{"compound": "CaMg5Zn2", "space_group": "Immm", "method": "r2SCAN", "formation energy from the elements [eV/atom]": -0.11}
{"compound": "Sr3Ga4Sn2", "space_group": "C2/m", "method": "r2SCAN", "formation energy from the elements [eV/atom]": -0.62}
{"compound": "U2TlO6", "space_group": "Imma", "method": "r2SCAN+U", "formation energy from the elements [eV/atom]": -2.90}
{"compound": "LiGeBr3", "space_group": "R3c", "method": "r2SCAN+rVV10", "formation energy from the elements [eV/atom]": -1.02}
{"compound": "RhMgY", "space_group": "Pnma", "method": "r2SCAN", "formation energy from the elements [eV/atom]": -0.66}
{"compound": "Ga5Ru6Ti", "space_group": "Cmmm", "method": "r2SCAN", "formation energy from the elements [eV/atom]": -0.47}
{"compound": "Fe3MnTa2", "space_group": "R-3m", "method": "r2SCAN", "formation energy from the elements [eV/atom]": -0.09}
{"compound": "K3CeBi3Se8", "space_group": "R-3m", "method": "r2SCAN+rVV10", "formation energy from the elements [eV/atom]": -1.09}
{"compound": "CuLaAsO", "space_group": "P4/nmm", "method": "r2SCAN", "formation energy from the elements [eV/atom]": -1.94}
{"compound": "CuNa4O3", "space_group": "Cc", "method": "r2SCAN", "formation energy from the elements [eV/atom]": -1.25}
{"compound": "Nb2GaB", "space_group": "P63/mmc", "method": "r2SCAN", "formation energy from the elements [eV/atom]": -0.54}
{"compound": "MnV4Ti", "space_group": "C2/m", "method": "r2SCAN", "formation energy from the elements [eV/atom]": -0.03}
{"compound": "GaZn2Pt2Ti", "space_group": "Pmc2_1", "method": "r2SCAN", "formation energy from the elements [eV/atom]": -0.63}
{"compound": "TiZn7", "space_group": "Fm-3m", "method": "r2SCAN", "formation energy from the elements [eV/atom]": -0.06}
{"compound": "LaAgAl2", "space_group": "R-3m", "method": "r2SCAN", "formation energy from the elements [eV/atom]": -0.45}
{"compound": "MnAg2Sb2S6", "space_group": "C2/m", "method": "r2SCAN", "formation energy from the elements [eV/atom]": -0.35}
{"compound": "PtNi14Ge", "space_group": "Amm2", "method": "r2SCAN", "formation energy from the elements [eV/atom]": -0.03}
{"compound": "Al5GaZn", "space_group": "P4/mmm", "method": "r2SCAN", "formation energy from the elements [eV/atom]": 0.10}
{"compound": "Zn2FeTa2O8", "space_group": "C2/c", "method": "r2SCAN+U", "formation energy from the elements [eV/atom]": -2.50}
{"compound": "ThSF2", "space_group": "Pmmn", "method": "r2SCAN", "formation energy from the elements [eV/atom]": -3.67}
{"compound": "VCrMg30O32", "space_group": "P4/mmm", "method": "r2SCAN+U", "formation energy from the elements [eV/atom]": -2.97}
{"compound": "Ga2Mn5Si", "space_group": "I4/mmm", "method": "r2SCAN", "formation energy from the elements [eV/atom]": -0.21}
{"compound": "Li3CrH2O2", "space_group": "Cmmm", "method": "r2SCAN", "formation energy from the elements [eV/atom]": -1.47}
{"compound": "PdNi4Fe3", "space_group": "Pmma", "method": "r2SCAN", "formation energy from the elements [eV/atom]": -0.07}